Simulation summary

Formula & Space group & System & Method & Remark & Result \\
\hline
interstitial O near the interface of amorphous HfO2 on amorphous InGaZn4O7 & - & 0.1 Å into the amorphous InGaZn4O7 from interface 2, bonded to 2 O at charge +2, bonded to 1 Ga + 1 Hf + 1 Zn at charge -2 & TASK & one site in one model; a metastable level in HSE06; the glass itself may hold the carrier; not converged with the cell's size; the same calculation in HSE06 missed its lab check & transition level above valence band of amorphous InGaZn4O7 (+1/-2) 0.80 eV; transition level above valence band of amorphous InGaZn4O7 (-1/-2) 0.20 eV \\
a-In–Ga–Zn–O with cation ratio In:Ga:Zn = 3:2:1 & - & In atom (bonded to 6 O and 1 H; to 6 O without the defect; 2.26 Å from the defect) at interstitial H (charge -1; as H on metal; nearest metals Ga at 1.6 Å, In at 2.3 Å, Zn at 2.7 Å, In at 2.8 Å and In at 3.3 Å) & LAK on r2SCAN geometries & such values missed their lab check, which had only other elements; a learned potential made the glass; usually not the lowest form at this charge & quadrupole coupling C_Q of ¹¹⁵In -196 MHz \\
wz-AlN:Zn,Sn with 12.5% Zn and 12.5% Sn as percentages of all cation sites & - & zero external stress, single Al$_{36}$Zn$_6$Sn$_6$N$_{48}$ SQS cell, concerted ferroelectric switching via layered hexagonal geometry & DFT (r2SCAN) & the same calculation in r2SCAN+rVV10 missed its lab check; real films switch at far lower fields & intrinsic coercive field from the path's steepest slope (forward) 31.5 MV/cm; intrinsic coercive field from the path's steepest slope (backward) 30.6 MV/cm \\
ZrSi2 & Cmcm & Al on Zr's site & PBEsol on r2SCAN geometries & not checked against measurements & solution energy (against bulk Al and bulk Zr) 3.92 eV \\
monoclinic hafnium oxide & No. 14 & Mg$_\text{Hf}$–S$_\text{O}$ pair, charge +1, spin 1/2, on the O site with 3 Hf at a mean 2.08 Å, about C1 symmetry, nucleus: S with 1 O at 1.61 Å, 1 Mg at 2.43 Å and 2 Hf at 2.70 to 2.95 Å, part of the defect and with the most spin & PBEsol on HSE06 geometries & this charge is never the stable one; the isotropic part lacks core polarization & isotropic ³³S hyperfine coupling a 89.4 MHz; axial ³³S hyperfine coupling b (A∥ = a + 2b) 57.6 MHz \\
MgZnO$_2$:Ce (space group Pmc2₁) with Ce substituting 6.25% of Zn, [Ce_Zn] = 1.3×10²¹ cm⁻³ & - & neutral dopants arranged periodically in an ordered alloy, fixed undoped r2SCAN cell, without spin-orbit interaction & LAK on r2SCAN geometries & not checked against measurements & mean energy of the majority-spin Ce d level in the conduction band (above the valence band edge) 6.31 eV; bottom of the majority-spin Ce d level in the conduction band (above the valence band edge) 6.17 eV; top of the majority-spin Ce d level in the conduction band (above the valence band edge) 6.70 eV; filling of the majority-spin Ce d level in the conduction band 0.0 %; share on Ce of the majority-spin Ce d level in the conduction band 53 % \\
gaseous La(OEt)3 & - & name: triethoxolanthanum & binary-encounter-Bethe (BEB) theory on Hartree-Fock orbitals with an ωB97M-V threshold & not checked against measurements & total electron-impact ionization cross section at 10 eV 0.236 Å²; total electron-impact ionization cross section at 12 eV 1.11 Å²; total electron-impact ionization cross section at 15 eV 3.31 Å²; total electron-impact ionization cross section at 20 eV 8.73 Å²; total electron-impact ionization cross section at 30 eV 16.9 Å²; total electron-impact ionization cross section at 50 eV 24.4 Å² \\
β-gallium oxide & - & N$_\text{O}$–N$_\text{O}$ pair, charge +2, at a 3-fold site of O, Ci symmetry, atom: one of the defect's two N, with 1 N and 2 Ga as neighbours & DFT (r2SCAN) & - & single-atom (Einstein) wavenumber (stiffest axis, with all other atoms held) 1128 cm-1; single-atom (Einstein) wavenumber (middle axis, with all other atoms held) 639 cm-1; single-atom (Einstein) wavenumber (softest axis, with all other atoms held) 411 cm-1 \\
the gas-phase dissociative ionization e⁻ + Cu(nacnac)(NCMe) → Cu(NCMe)⁺ + nacnac + 2 e⁻ & - & NCMe: acetonitrile, nacnac: N,N'-dimethyl-2,4-pentanediiminato & r2SCAN-D4//ωB97X-D3(BJ) & not checked against measurements & thermochemical threshold energy at 0 K 10.17 eV \\
an O vacancy with added F near the interface of SiO2 on Si(001) (model 3) & - & 0.4 Å into the amorphous SiO2 from interface 1 & hybrid DFT (HSE06) & one site in one model; the passivant doesn't stay bonded at the defect; its rebonding leaves an atom further out short of a bond; its depth differs with its charge; this method missed its lab check & isotropic Si-29 hyperfine coupling of the atom with the most spin (charge state 0) -255.1 MHz \\
a 6-atom Zn cluster on monolayer 1T-SnS2 & - & lowest flat-lying form & r2SCAN+rVV10 & the flat form isn't level & shortest Zn-Zn distance within the cluster 2.35 Å; shortest distance to a surface S atom 2.34 Å; net Bader charge on the cluster 2.22 e; net Hirshfeld spin moment on the cluster 0.0 μB; adhesion energy against the free cluster frozen in this shape (positive if bound) 4.60 eV \\
wurtzite AlN & P63mc & Si on Al's site next to Ti on Al's site, charge +1, C1 symmetry, atom: the defect's Si, with 4 N as neighbours & RPBE at r2SCAN's lattice & - & single-atom (Einstein) wavenumber (stiffest axis, with all other atoms held) 564 cm-1 \\
breakdown of Hf(NH)F2 already adsorbed on Hf/N-terminated HfN(100) into HfF2* and NH* & - & - & harmonic transition-state theory on optB88-vdW//rev-vdW-DF2 & the same calculation in rev-vdW-DF2 missed its lab check on barriers & log10 of the forward rate constant in s⁻¹ (200 °C) -8.0; log10 of the forward rate constant in s⁻¹ (300 °C) -4.4; log10 of the forward rate constant in s⁻¹ (400 °C) -1.8; log10 of the backward rate constant in s⁻¹ (300 °C, per site at unit coverages) 7.5 \\
monolayer H-WTe$_2$ on a polar CuInP$_2$S$_6$ monolayer & - & √3×√3 on 1×1 cells, rotated by 30°, the polar layer strained to fit, as the polar layer's dipole switches from away from H-WTe2 to toward it & optB86b-vdW & not checked against measurements; sensitive to the choice of valence shells & change in energy -1.34 meV/Å² \\
InGaZnO$_4$ in a low-density amorphous state at 5.53 g/cm³ & - & In atom (with a share of the trapped electrons; neighbours O at 2.17, 2.22 and 2.22 Å; nearest metal Zn at 3.07 Å; 1.48 Å from the defect) at an O vacancy with one H 2.6 Å away (charge -1; as H on metal; the missing O was bonded to 2 In and 1 Zn; the metals nearest to the vacant site are In at 1.5 Å, In at 1.9 Å, Zn at 3.3 Å, Zn at 3.4 Å and Zn at 3.5 Å) & LAK on r2SCAN geometries & such values missed their lab check, which had only other elements; a learned potential made the glass; the structure isn't a minimum in HSE06; metals trap two of the electrons, and in HSE06 such forms are almost never as stable as charge +1 & quadrupole coupling C_Q of ¹¹⁵In -337 MHz; field-gradient asymmetry η 0.18 \\
Si vacancy with added 2 H near the interface of HfO2/SiO2 on Si(001) & - & 3.0 Å deep in Si, interface 1, top SiO$_2$/Si(001) interface & TASK & one site in one model; one charge is only metastable; the same calculation in HSE06 missed its lab check & transition level above valence band of Si (+1/0) -0.27 eV; transition level above valence band of Si (-1/-2) 1.45 eV \\
gas-phase dissociative electron attachment e⁻ + SbCl2(NEt2) → SbCl2⁻ + NEt2 & - & - & ωB97M-V//ωB97X-D3(BJ) & not checked against measurements; a ground state's spin is unsure & thermochemical threshold energy at 0 K 0.47 eV \\
gas-phase dissociative electron attachment e⁻ + YH(OiPr)2 → Y(OiPr)2 + H⁻ & - & - & ωB97M-V//ωB97X-D3(BJ) & not checked against measurements & thermochemical threshold energy at 0 K 2.27 eV \\
HfZrO4 & Pc & La on Zr's site next to a vacancy of O, on the O site with 1 Hf + 2 Zr neighbours at a mean 2.11 Å, net spin 1 μB at charge +2 and 0 μB at charge +1 & DFT (r2SCAN) & one charge would lose its carrier to a band; such energies were too low in their lab check & vertical emission energy if radiative (electron capture at charge +2) 3.55 eV \\
Al(iPr-amd)Cl2 adsorbed on Al/Co-terminated CoAl(110) & - & iPr-amd: N,N'-diisopropylacetamidinate & detailed balance with unit sticking on r2SCAN+rVV10//rev-vdW-DF2 & the same calculation in rev-vdW-DF2 missed its lab check on binding energies; the program warned about an electronic state; the slab's lower magnetic state isn't used & log10 of the desorption rate constant in s⁻¹ (200 °C) -0.4 \\
the reaction IrCl(CO)3* + H* → Ir(CO)3* + HCl* on Si-terminated IrSi(011) (axes b < a < c) precovered with 10.2 H per nm² & - & 1.57 nm² cell & harmonic transition-state theory on rev-vdW-DF2 & this method missed its lab check on clean surfaces' barriers; the layer rearranges into a higher form than its reference, and a lower one may exist; only an estimate, as no saddle converged; may be too fast, as any rise to the separated fragments isn't counted & log10 of the forward rate constant in s⁻¹ (200 °C, per site at unit coverages) -1.6; log10 of the forward rate constant in s⁻¹ (300 °C, per site at unit coverages) 1.0; log10 of the forward rate constant in s⁻¹ (400 °C, per site at unit coverages) 2.9 \\
germanium-I & - & Pt$_\text{Ge}$ defect, at the measured lattice, charge +1, spin 1/2, about C3v symmetry, nucleus: Ge with 4 Ge at 2.45 Å, 6.14 Å from the atom with the most spin, mean of 3 alike & PBEsol on HSE06 geometries & sensitive to the k-mesh & net spin on the atom (in its Voronoi cell) 0.024 electrons \\
interstitial hydrogen near the Al$_2$O$_3$/Ge(001) heterointerface & - & 0.2 Å into the Ge from interface 1, the upper (001) face of Ge against Al2O3, bonded to 1 O at charge +1, bonded to 1 Ge at charge -1, Fermi level at the VBM of Ge, against H2 molecules & HISS & one site in one model; its depth differs with its charge; not checked against measurements & formation energy (charge +1) -1.15 eV \\
clean (010)-oriented NiSi surface (Pnma convention, b shorter than a and c) & - & C atom (bonded to 3 H and B) of intact adsorbed BMe3, θ = 0.89 nm⁻² & r2SCAN+rVV10 & the thin slab distorts; the surface is metastable, as it has a lower form & shortest bond length C-H 1.09 Å; longest bond length C-H 1.10 Å; bond length C-B 1.60 Å; height above the adsorbate-free surface's top heavy atom 2.8 Å \\
cubic yttrium oxide & No. 206 & N$_\text{O}$–Si$_\text{Y}$ pair, minimum-energy configuration at every charge state & hybrid DFT (HSE06) & the supercell may bias an open shell's anisotropy; not checked against measurements & transition level above the valence band top at a hydrostatic volume change of -1.5% (+1/0) 2.301 eV; transition level above the valence band top at a hydrostatic volume change of +1.5% (+1/0) 2.356 eV; transition level above the valence band top at -2% biaxial strain in the (001) plane in the most favourable orientation (+1/0) 2.295 eV; transition level above the valence band top at +2% biaxial strain in the (001) plane in the most favourable orientation (+1/0) 2.283 eV; transition level above the valence band top at -1% strain under uniaxial stress along [110] in the most favourable orientation (+1/0) 2.331 eV; transition level above the valence band top at +1% strain under uniaxial stress along [110] in the most favourable orientation (+1/0) 2.323 eV \\
Ge vacancy defect near the (001) Ge/GeO$_2$ interface & - & 0.9 Å into the Ge from interface 1, at a site bonded to 2 Ge + 2 O & hybrid DFT (HSE06) & one site in one model & net spin moment (charge state -2) 0.00 μB; shortest distance across the vacancy, O-Ge (charge state -2) 1.78 Å \\
α-cristobalite SiO2(101) with 4.9 single silanols per nm² & - & band of the rock of CH3 bonded to N (mixed with the antisymmetric N-C stretch of CH3 bonded to N; the 3rd highest in wavenumber of 3 such; 6 modes per cell) at the reacting site after the step Ge-O-H* + Hf(NMe2)4 → Ge-O-Hf(NMe2)3* + HNMe2 (earlier: GeCl4 binds at O-H and loses Cl as HCl, then H2O replaces the grafted group's Cl with OH, releasing HCl (three times)), 1.6 nm² cell & rev-vdW-DF2 & not checked against measurements; the product may have lower forms & infrared intensity (per cell, field normal to the surface) 3.9 km/mol \\
Si(100)-(2×1), with one NH2 and one H on each dimer, and every NH2 on the same side of the row & - & O atom (in C5H2F6O2; bonded to H and C; accepting an H bond from N, donating an H bond to O) of reacted hexafluoroacetylacetone (enol) (inserted into a surface Si-Si bond), coverage 0.85 per nm² & HSE06 ΔSCF on r2SCAN+rVV10 geometries & its lab check passed, but had no case like this; other products may be lower & core-level O 1s binding energy (from the vacuum level of the adsorbate-free surface, calibrated to one measured line) 537.89 eV \\
Ru at the Σ7 (321)[-111] symmetric tilt grain boundary in fcc Rh & - & substituting for Rh, 3.7 solute atoms per nm² & LAK + Landauer transport & the same calculation in r2SCAN missed its lab check on pure metals' clean boundaries; may not be converged & specific resistance added to the clean boundary's 0.040 fΩ m²; specific resistance 0.535 fΩ m²; mean electron reflection probability 55.4 %; Landauer conductance per area 1.036 ×10¹⁵ S/m² \\
uncovered (110) face of molybdenum & - & band of the in-plane vibration of H bonded to three Mo (the higher in wavenumber of 2 such; one mode per cell) at the reacting site after the step AlHMe2 → AlMe2* + H*, in-plane cell area of 1.1 nm² & rev-vdW-DF2 & not checked against measurements; the product may have lower forms & infrared intensity (per cell, field normal to the surface) 0.1 km/mol \\
hexagonal gallium nitride & - & Fe$_\text{Ga}$–Be$_\text{i}$ pair, charge +2, spin 5/2, about Cs symmetry, nucleus: Ga with 4 N at 1.93 to 1.95 Å, 3.2 Å from the atom with the most spin & PBEsol on HSE06 geometries & the isotropic part lacks core polarization & isotropic ⁶⁹Ga hyperfine coupling a 10.5 MHz; axial ⁶⁹Ga hyperfine coupling b (A∥ = a + 2b) 1.61 MHz \\
wurtzite zinc oxide & - & Mo$_\text{Zn}$ defect, orientation-averaged, defect charge +2, spin moment 2 μ$_B$, neglecting scattering by free electrons and holes & r2SCAN + T-matrix and Boltzmann transport & this method missed its lab check on dopants that give free carriers; the defect's scattering is probably a little low; leaves out scattering by the defect's spin or reorientation; rough, as an atom is too loosely held to be harmonic; its structure depends on the supercell's size & threshold defect concentration (lowering the lattice thermal conductivity at 300 K by 10%) 7.2e+18 cm⁻³; threshold defect concentration (lowering the lattice thermal conductivity at 300 K by 50%) 1.3e+20 cm⁻³ \\